First-principles data

Within mBJ, trechmannite (AgAsS₂) is found to have a calculated band gap E_g of 1.46 eV. As measured, AgAsS2 (phase not stated) has a band gap of 2.11 eV (295 K, indirect, polarization parallel to crystal axis, indirect absorption edge).

Hf₂SeSH₄ in #123 was studied in PBE (remark: doubtful: the gap is so narrow that the bands may be crossed or inverted), where its calculated smallest valence-to-conduction band gap at the same k-point equals 0.523 eV.